DFT results

r²SCAN gives Li2CaZrF8 (I-4) a Li–F nearest-neighbor distance of 1.88 Å, a Zr–F nearest-neighbor distance of 2.09 Å and a Ca–F nearest-neighbor distance of 2.30 Å.